hydrogen-terminated germanium (110) with one Ge-H bond per top-layer atom, etch step (*Ge)(*GeH)2Ge(NH2) + HCl(g) → (*Ge)(*GeH)GeCl(NH2) + *GeH2 (HCl breaking the Ge-Ge chain bond), computational cell spanning 1.36 nm² in the surface plane | rev-vdW-DF2//r²SCAN+rVV10 (remark: r2SCAN+rVV10 missed its lab check on barriers; a higher saddle may lie on the way; a proton is already shared or passed in the adsorbed state) | activation energy from the adsorbed state 1.95 eV
(101)-oriented alpha-cristobalite SiO2 with a silanol number of 4.9 OH/nm2 (all single silanols), reaction O-SiH2(NHtBu)* + NH3 → O-SiH(NH2)(NHtBu)* + H2 (co-reactant's ligand exchange; following O-H* + SiH2(NHtBu)2 → O-SiH2(NHtBu)* + tBuNH2; the grafted Si is bonded to one O of the surface), calculated in a cell of 1.63 square nanometers | rev-vdW-DF2//r²SCAN+rVV10 (remark: r2SCAN+rVV10 missed its lab check on barriers; a higher saddle may lie on the way) | activation energy from the adsorbed state 1.44 eV | saddle-point energy relative to the reactant asymptote 0.79 eV